First-principles data

Formula; Case; Theory; Remark; Mean Bader charge of the interlayer's F atoms [e]; Shortest F-Si distance [Å]; Shortest F-Pd distance [Å]
Pd3Si-terminated Fe2P-type Pd2Si(0001) / 7.4 F atoms per nm² / Pd3Si2-terminated Fe2P-type Pd2Si(0001) junction; layers listed bottom-up, with close-packed rows aligned and the two leads in twin orientation; DFT (r2SCAN); "an idealized interface; a lower structure may exist"; -0.88; 1.62; 2.38